Compound & Case & Functional & Remark & Result \\
\hline
Si(001)-(2×1), bare except at the reaction site & reaction SiCl2* → SiCl* + Cl* (decomposition of an adsorbed fragment; the group's Cl moves to a surface Si atom that is two bonds from its site) bridging the two atoms of one dimer (Si and Si), 2.36 nm² cell & RPBE//r²SCAN+rVV10 & r2SCAN+rVV10 missed its lab check on barriers; a state with two lone dangling bonds may have a lower, spin-polarized form & ΔE‡ 0.62 eV; ΔE‡_rev 0.54 eV \\
β-Si3N4(10-10) with 4.5 NH2 and 4.5 NH per nm² & etch step (*N)3Si(NH2) + HF(g) → (*N)3SiF + NH3(g) (HF replacing NH2, with a neighbouring group of the surface as the proton's relay), 1.32 nm² cell & HSE06-D3(BJ)//r²SCAN+rVV10 with a ωB97M-V cluster correction & r2SCAN+rVV10 missed its lab check on barriers; a higher saddle may lie on the way; the saddle covers only part of the step & E_a (from the adsorbed state) 0.61 eV; transition-state energy relative to the separated reactants -0.16 eV; E_a,rev (from adsorbed products) 1.29 eV \\
alpha-cristobalite SiO₂ (101) surface, single silanol coverage 4.9 /nm² & reaction O-SiMe3* + H → O-SiMe2* + CH4 (ligand's removal by a hydrogen atom; following O-H* + SiMe3(NMe2) → O-SiMe3* + HNMe2; the grafted Si is bonded to one O of the surface), 1.63 nm² cell & ωB97M-V//r²SCAN+rVV10 & not checked against measurements; a lower path may exist & E_a from the adsorbed state 1.24 eV; transition-state energy relative to the separated reactants 1.24 eV; E_a,rev (from adsorbed products) 1.87 eV \\
amorphous Al₂O₃ with 7.2×10¹⁴ OH/cm² & reaction O-H* + WF6 → O-WF5* + HF, 1.11 nm² cell & rev-vdW-DF2//r²SCAN+rVV10 & r2SCAN+rVV10 missed its lab check on barriers; a higher saddle may lie on the way; includes a surface proton's move; one patch of a glass that a learned potential made; other bonds change too; the slab has a lower form & activation barrier relative to the adsorbed state 0.95 eV \\
clean Si(001)-2×1, strained by +3.0% in its plane, with its top layer of Bi & reaction 2 Bi (top layer) → Bi2(g) + a dimer vacancy (desorption of a group V dimer) at the two atoms of one dimer (bare Bi and bare Bi), 2.51 nm² cell & r²SCAN+rVV10 & not checked against measurements; for the first to leave a perfect terrace; no saddle was found & ΔE‡ 5.00 eV \\
Si₀.₅Ge₀.₅(100) (2×1) reconstruction with one H on each atom of the dimers & etch step (*Ge)2SiF2 + HF(g) → (*Ge)SiF3 + *GeH (HF breaking the Si-Ge back bond; once the site has reacted with 1 HF), at a site where one Si atom starts bonded to F at 1.60, F at 1.60, Ge at 2.37, Ge at 2.37 Å, 1.22 nm² cell & RPBE//r²SCAN+rVV10 & r2SCAN+rVV10 missed its lab check on barriers; a lower path may exist; one random arrangement of the alloy & E_a from the adsorbed state 1.45 eV; transition-state energy relative to the separated reactants 1.47 eV; activation barrier in the reverse direction 2.11 eV \\
clean adatom-covered Ge(111)-(2×2) surface & reaction BH3(g) → BH2* + H* (dissociative adsorption; BH2 goes to the Ge rest atom and H to the Ge adatom) at an adatom and the nearest rest atom (bare Ge and bare Ge), 1.66 nm² cell & HSE06-D3(BJ)//r²SCAN+rVV10 & r2SCAN+rVV10 missed its lab check on barriers; other bonds change too & E_a from the adsorbed state 0.99 eV; transition-state energy relative to the separated reactants -0.31 eV; ΔE‡_rev 0.44 eV \\
otherwise clean Si(001)-2×1 with one C atom occupying the closest equivalent top site that is not bonded to the site & reaction GeH3* → GeH2* + H* (decomposition of an adsorbed fragment; the group's H moves to a surface Si atom that is three or more bonds from its site, and its Ge atom bonds to a surface Si atom that is bonded to its site) at the two atoms of one dimer (Si-GeH3 and Si-H), 2.36 nm² cell & RPBE//r²SCAN+rVV10 & r2SCAN+rVV10 missed its lab check on barriers; a bare dimer is flat rather than buckled in some state; a higher saddle may lie on the way; a spin crossing wasn't calculated; a structure isn't fully relaxed & ΔE‡ 0.97 eV; ΔE‡_rev 0.53 eV \\
clean TiN(100) surface & reaction [C5H4N]* + Ru(PhEt)(Et-chd) → [C5H4N]Ru(PhEt)* + Et-chd (Ru(PhEt)(Et-chd) = (1-ethyl-1,4-cyclohexadiene)(ethylbenzene)ruthenium) at a full inhibitor layer of pyridine (bound by pyridine → C5H4N* + ½ H2; 4.5 per nm²), 1.78 nm² cell & rev-vdW-DF2//r²SCAN+rVV10 & not checked against measurements; from a constrained structure, not a true saddle; its electronic state is in doubt & activation barrier relative to the adsorbed state 6.25 eV \\
bare bixbyite In2O3(111) & etch step CH3F(g) → CH3 (on 1 O) + F (on 2 In) (CH3F breaking its C-F bond), 1.78 nm² cell & rev-vdW-DF2//r²SCAN+rVV10 & not checked against measurements & E_a (from the adsorbed state) 1.57 eV; transition-state energy relative to the separated reactants 1.01 eV; backward activation energy E_a,b 2.94 eV \\